Computed values

| formula | system | functional | remark | base-10 logarithm of the equilibrium fractional coverage of the intact adsorbate at 250 °C, without reactions |
|---|---|---|---|---|
| bare Ru(0001) | RuO4 adsorbed on a full inhibitor layer of butyltrihydroxysilane (bound by Si(nBu)(OH)3 → SiC4H11O3* + ½ H2; 5.1 per nm²), less one molecule per cell,, 1.57 nm² cell, gas at 10 Pa | transition-state theory on optB88-vdW//r2SCAN+rVV10 | not checked against measurements; the adsorbed precursor is ionized, so this holds only at about one per cell; the reference layer relaxed to a lower form; with estimated vibrations | -0.7 |